With RPBE on rescaled r²SCAN geometries, we obtain for the fluorine-oxygen complex with each atom occupying its own nickel vacancy in an off-centre position in cubic AlNi (Pm$\bar{3}$m) (CsCl type structure, 108-site supercell, 4.52 Å apart, on lattice sites 4.96 Å apart, sharing no host neighbours, F beside 2 Al, O beside 4 Al and 1 Ni) (remark: not checked against measurements; may include binding to the vacancies beside the guests; the interaction reaches far, so further shells and periodic images may matter) a binding energy of the complex (positive if association is favoured) of 0.178 eV.
Calculations on the Cu_Mo–F_Mo pair (with F off-center) in cubic Mo (Im$\bar{3}$m) (supercell of 108 sites, pair distance 2.58 Å, ideal sites 2.73 Å apart, 1 shared host neighbour, F with 4 neighbouring Mo) with r²SCAN (remark: this method missed its lab check on indium's pairs in Cu and Ag; may include binding to the vacancy beside F; the interaction reaches far, so further shells and periodic images may matter) yield a binding energy of the complex (positive if association is favoured) of 0.556 eV.
Calculations on the Si_Ru + N_i defect complex in hexagonal Ru (P6$_{3}$/mmc) (96-atom host supercell) with PBEsol on rescaled r²SCAN geometries (remark: not checked against measurements; the interaction reaches far, so further shells and periodic images may matter) yield a binding energy of the lowest-energy configuration found (positive = attractive) of 0.414 eV.
Calculations on the Ni-P pair (Ni on Cu's site and P on Cu's site) in Cu (Fm-3m) (108-site supercell, 3.61 Å apart, on lattice sites 3.57 Å apart, sharing 4 host neighbours) with RPBE on rescaled r²SCAN geometries (remark: the same calculation in r2SCAN missed its lab check on indium's pairs in Cu and Ag; may not be converged with the k-mesh) yield a binding energy of the complex (positive if association is favoured) of -0.031 eV.
With PBEsol on rescaled r²SCAN geometries, we obtain for interstitial hydrogen paired with off-centre substitutional sulfur on the aluminum site in cubic Al (Fm$\bar{3}$m) (supercell of 108 sites, pair distance 4.40 Å, 1 shared host neighbour, H with 4 and S with 4 neighbouring Al) (remark: not checked against measurements; may include binding to the vacancy beside S) a binding energy of the complex (positive if association is favoured) of 0.021 eV.